Simulation summary

Rh₂SbY (P2₁/m, monoclinic)
functional: r²SCAN
plasma frequency: 3.96 eV
rms Fermi velocity: 5.09 ×10⁵ m/s
resistivity times mean free path: 17.2 ×10⁻¹⁶ Ω m²
lowest plasma frequency: 2.49 eV
highest plasma frequency: 5.59 eV
resistivity times mean free path along best axis: 9.36 ×10⁻¹⁶ Ω m²

Sc3Ni5Ga6 (Pmmn)
functional: r²SCAN
formation energy: -0.60 eV/atom

BaBiCl₆Li (P312, trigonal)
functional: r2SCAN+rVV10
electron mass (in the ab plane): 1.1 m_e
electron mass (along c): 0.87 m_e

C14H8N2O4 (Pc)
functional: r2SCAN+rVV10
shear modulus: 4.1 GPa
Young's modulus: 11.1 GPa
Poisson ratio: 0.36
density: 1.61 g/cm³
hydrostatic bulk modulus: 12.7 GPa
universal anisotropy index: 2.7

Co2Ni5Pd (Immm)
functional: r²SCAN
site moments (Co): 2.06 μB
site moments (Pd): 0.23 μB

Zr8Sn2C3N3 (P-3m1)
functional: r²SCAN
states at Fermi level with spin-orbit coupling: 0.28 per eV per atom

Mg16Al13 (R3m)
functional: r²SCAN
nearest neighbours (Al–Al): 2.67 Å
nearest neighbours (Mg–Al): 2.86 Å
nearest neighbours (Mg–Mg): 3.01 Å

Ac₄AlTe₃ (Pm-3m, cubic)
functional: r2SCAN+rVV10
reflectance (450 nm): 26 %
reflectance (550 nm): 31 %
reflectance (633 nm): 36 %
reflectance (650 nm): 36 %